Computed values

formula & symmetry & case & method & remark & defect formation enthalpy ΔH$_f$ [eV] \\
\hline
zinc-blende GaN & F$\bar{4}$3m, No. 216 & V$_\text{N}^{×}$ center, N-rich environment, 32 atoms per supercell & SevenNet-0 (machine-learned potential) & - & 4.3 \\
MoSSe & P-6m2 & neutral Mo vacancy (next to 6 S), 24-atom cell, from the pure elements & LDA & doubtful: it includes the strain energy of another functional's geometry & 7.0 \\